DFT results

Formula, Space group, Case, Method, Result
HfSiCSn, R3m, at 3 GPa, WC, N(E) within ~0.2 eV of E_F 0.380 states/eV per atom
NiMo, P4/mmm, -, DFT (PBEsol), N(E) within ~0.2 eV of E_F 1.062 states/eV per atom; average electron speed at the Fermi level 3.896 10⁵ m/s